First-principles data

| Crystal | Case | Theory | Remark | Result |
|---|---|---|---|---|
| gaseous Zr(tBu)(NMe2)3 | - | PBE0-D3(BJ) | - | permanent electric dipole moment 1.86 D; HOMO energy, E_HOMO -5.52 eV; theoretical ΔE_HOMO-LUMO 5.19 eV; vibrational zero-point energy 954.7 kJ mol⁻¹; standard absolute molar entropy, 298 K 636 J/(mol K); wavenumber of the strongest IR-active mode in the harmonic approximation 2962 1/cm |
| gaseous NbI2 | name: niobium diiodide | ωB97M-V without VV10//ωB97X-D3(BJ) | - | net dipole moment 0.53 D |
| gaseous Al(SiH2Cl)(CH3)2 | - | ωB97X-D3(BJ) | - | net dipole moment 2.67 D |
| gaseous PF3 | name: phosphorus trifluoride | ωB97M-V without VV10//ωB97X-D3(BJ) | - | net dipole moment 1.10 D; average static electronic dipole polarizability 3.90 Å3 |
| Pd–Pt pair (neutral atoms, isolated) | lowest electronic state located, positive if the negative end points away from Pt | scalar-relativistic r2SCAN | - | dipole moment function μ(R) at R = 0.4 Å 0.01 D; dipole moment function μ(R) at R = 0.45 Å -0.08 D; dipole moment function μ(R) at R = 0.5 Å -0.84 D; dipole moment function μ(R) at R = 0.6 Å -0.05 D; dipole moment function μ(R) at R = 0.7 Å -0.66 D; dipole moment function μ(R) at R = 0.8 Å -0.55 D |
| gaseous Al(NEt2) | name: (diethylamido)aluminium | ωB97M-V without VV10//ωB97X-D3(BJ) | - | net dipole moment 1.42 D |
| Cr–Lu pair (neutral atoms, isolated) | lowest electronic state located, positive if the negative end points away from Lu | scalar-relativistic r2SCAN | - | dipole moment function μ(R) at R = 0.3 Å 0.75 D; dipole moment function μ(R) at R = 0.35 Å 3.09 D; dipole moment function μ(R) at R = 0.4 Å 2.60 D; dipole moment function μ(R) at R = 0.45 Å 0.68 D; dipole moment function μ(R) at R = 0.5 Å -1.08 D; dipole moment function μ(R) at R = 0.6 Å -2.59 D |
| Y–In pair (neutral atoms, isolated) | lowest electronic state located, positive if the negative end points away from In | scalar-relativistic r2SCAN | - | dipole moment function μ(R) at R = 2.2 Å -2.58 D; dipole moment function μ(R) at R = 2.4 Å -1.57 D; dipole moment function μ(R) at R = 2.6 Å -1.80 D |
| gaseous Ta(NtBu)Br2 | name: dibromo(tert-butylimido)tantalum | ωB97M-V without VV10//ωB97X-D3(BJ) | - | net dipole moment 1.58 D |
| gaseous TaI3 | name: tantalum triiodide | ωB97M-V without VV10//ωB97X-D3(BJ) | a ground state's spin is unsure | net dipole moment 1.03 D |
| Si–Nb pair (neutral atoms, isolated) | lowest electronic state located, positive if the negative end points away from Nb | scalar-relativistic r2SCAN | - | dipole moment function μ(R) at R = 0.5 Å 4.47 D; dipole moment function μ(R) at R = 0.6 Å 5.37 D; dipole moment function μ(R) at R = 0.7 Å 4.71 D; dipole moment function μ(R) at R = 0.8 Å 3.27 D; dipole moment function μ(R) at R = 0.9 Å 2.34 D; dipole moment function μ(R) at R = 1 Å 2.05 D |
| gaseous TaF3 | - | PBE0-D3(BJ) | - | molecular dipole 0.00 D; HOMO eigenvalue -5.94 eV; theoretical E_LUMO − E_HOMO 3.76 eV; E_ZPE 16.0 kJ mol⁻¹; S⦵ at 298 K 306 J/(mol K) |